Li₂K₂SeTe (P4mm), Sb_Te center, on 1 of 4 sublattice sites; HISS; theoretical widest gap near the Fermi level 2.115 eV; theoretical gap between filled and empty levels 0.000 eV; net spin moment of the cell 1 μB; largest spin moment on one atom 0.433 μB